The Ca_Hf–Sn_Hf center in m-hafnia was studied in HSE06, where its binding energy of the complex (energy released on pairing) for Ca_Hf²⁻ + Sn_Hf⁰ -> (Ca_Hf–Sn_Hf)²⁻ equals 0.11 eV.
Within HSE06, the Sc_Zr–Fᵢ center in monoclinic zirconium dioxide in P2₁/c, #14 (remark: Sc_Zr–F_i(0) can rearrange into a lower defect; the host may rearrange around Sc_Zr–F_i(0); Sc_Zr–F_i can rearrange into a lower defect; the host may rearrange around Sc_Zr(+1); F_i(+1) can rearrange into a lower defect; F_i can rearrange into a lower defect) is found to have a binding energy of the complex (energy released on pairing) for Fermi level at the host's own trapped hole's level of 0.47 eV.